melilite-type Eu₂MgSi₂O₇
functional: r²SCAN
shear modulus: 46.6 GPa
Young's modulus: 120 GPa
Poisson ratio: 0.29
density: 5.00 g/cm³
hydrostatic bulk modulus: 95.6 GPa
universal anisotropy index: 0.05